DFT results

PBE run on O8RuV3 (space group Cmmm, No. 65), -1.5% axial strain along [001] at fixed cross-section (remark: doubtful) finished: mean nearest-neighbor separation = 1.914 angstrom, minimum distance from O to its nearest neighbors = 1.902 angstrom, largest O–ligand distance in the first coordination shell = 1.998 angstrom
PBEsol run on Fe2Ru3Ni3 (space group Pmmm), +2.4% uniaxial strain along [010], other dimensions held finished: mean nearest-neighbor separation = 2.542 angstrom, minimum distance from Ni to its nearest neighbors = 2.534 angstrom, largest Ni–ligand distance in the first coordination shell = 2.613 angstrom
PBE run on Pb3S6W (space group Fm-3m, No. 225), in the Ba3WS6 lattice finished: mean nearest-neighbor separation = 2.711 angstrom, first-shell ⟨d⟩ at the Pb site = 3.563 angstrom
PBE run on CMoNZr (space group P3m1, No. 156), [11-20]–[1-100] shear strain: +3.38% finished: mean nearest-neighbor separation = 2.223 angstrom, minimum distance from N to its nearest neighbors = 2.229 angstrom, largest N–ligand distance in the first coordination shell = 2.326 angstrom
PBEsol run on Sc4NOCl4, sheet finished: mean nearest-neighbor separation = 2.351 angstrom, height difference Δz between the highest and lowest atoms = 5.688 angstrom, cell length a = 3.327 angstrom, length of lattice vector b = 5.762 angstrom, average distance from the N site to its 6 nearest neighbors = 2.222 angstrom
r2SCAN run on Cd3Mg2Te6Zn (space group C222, No. 21), +1% axial strain along [100] at fixed cross-section finished: mean nearest-neighbor separation = 2.761 angstrom, minimum distance from Te to its nearest neighbors = 2.678 angstrom, largest Te–ligand distance in the first coordination shell = 2.852 angstrom
PBE run on Co4Mn3P4W (space group Pm, No. 6), +2.25% biaxial strain in (100), no Poisson relaxation finished: mean nearest-neighbor separation = 2.311 angstrom, minimum distance from Co to its nearest neighbors = 2.203 angstrom, largest Co–ligand distance in the first coordination shell = 2.779 angstrom
PBEsol run on SnGeSe4, sheet, -1.2% biaxial strain in its plane finished: mean nearest-neighbor separation = 2.578 angstrom, height difference Δz between the highest and lowest atoms = 3.151 angstrom, minimum distance from Ge to its nearest neighbors = 2.552 angstrom, largest Ge–ligand distance in the first coordination shell = 2.573 angstrom
PBE run on L10 FeNi, +1% biaxial strain in (001), no Poisson relaxation finished: mean nearest-neighbor separation = 2.539 angstrom, minimum distance from Ni to its nearest neighbors = 2.539 angstrom, largest Ni–ligand distance in the first coordination shell = 2.543 angstrom
PBEsol run on Cs2SiSe3 (space group C2/m), +3.6% shear strain between [001] and [010] finished: mean nearest-neighbor separation = 2.691 angstrom, minimum distance from Cs to its nearest neighbors = 3.531 angstrom, largest Cs–ligand distance in the first coordination shell = 4.043 angstrom
PBEsol run on SeTeV, 2D sheet, uniaxially strained in-plane by +1.5%, normal to a shortest lattice vector finished: mean nearest-neighbor separation = 2.541 angstrom, height difference Δz between the highest and lowest atoms = 3.310 angstrom, minimum distance from V to its nearest neighbors = 2.464 angstrom, largest V–ligand distance in the first coordination shell = 2.706 angstrom, transverse in-plane strain ε_trans = -0.463 %
PBE+D3(BJ) run on BiSbTe3 (space group R3m, No. 160), [11-20]–[1-100] shear strain: +2.25% finished: mean nearest-neighbor separation = 3.052 angstrom, minimum distance from Sb to its nearest neighbors = 2.999 angstrom, largest Sb–ligand distance in the first coordination shell = 3.169 angstrom
r2SCAN run on AlNb2O8Sc (space group C222, No. 21), +3.6% biaxial strain in (010), no Poisson relaxation finished: mean nearest-neighbor separation = 2.005 angstrom, minimum distance from Sc to its nearest neighbors = 2.120 angstrom, largest Sc–ligand distance in the first coordination shell = 2.162 angstrom
r2SCAN run on Nb3MoN4 (space group Pmm2), +4.5% uniaxial strain along [010], other dimensions held finished: mean nearest-neighbor separation = 2.248 angstrom, minimum distance from N to its nearest neighbors = 2.240 angstrom, largest N–ligand distance in the first coordination shell = 2.280 angstrom
PBEsol run on CRu3Sn (space group Pm-3m, No. 221), in the Mn3SnC lattice finished: mean nearest-neighbor separation = 2.084 angstrom, average distance from the Ru site to its 2 nearest neighbors = 1.925 angstrom
PBE+D3(BJ) run on AsF5 (space group I4/m, No. 87), +1.6% biaxial strain in (001), no Poisson relaxation finished: mean nearest-neighbor separation = 1.762 angstrom, minimum distance from As to its nearest neighbors = 1.729 angstrom, largest As–ligand distance in the first coordination shell = 1.928 angstrom